| Crystal | Space group | Functional | Result |
|---|---|---|---|
| SnSbSe | P3m1, trigonal | HSE | calculated direct band gap 0.42 eV |
| NaZn9Ga2(101) surface | I41/amd, tetragonal | r²SCAN | surface energy per unit area 0.80 J/m2 |
| NaB12N12(N3) | Amm2 | r²SCAN+rVV10 | volumetric mass density 2.20 g/cm3; cohesive energy 6.50 eV/atom |
| Al5RhTe3O18(010) surface | Cmm2, orthorhombic | r²SCAN | surface energy per unit area 1.58 J/m2 |